{"formula": "rock-salt magnesium oxide", "case": "vanadium dopant on a magnesium site, 0 charge state, total spin 3/2, nearly octahedral (O_h) symmetry", "xc": "HSE06", "net spin on all the Mg atoms [electrons]": 0.04, "net spin on all the O atoms [electrons]": 0.28, "net spin on all the V atoms [electrons]": 2.67}